Computed values

GaN in the NaCl (B1) structure with 12.5% zirconium on the metal sites and compensating metal vacancies on 4.17% of them, fully relaxed, single Ga40Zr6N48 SQS / r2SCAN (remark: not checked against measurements) / cell length a 4.291 Å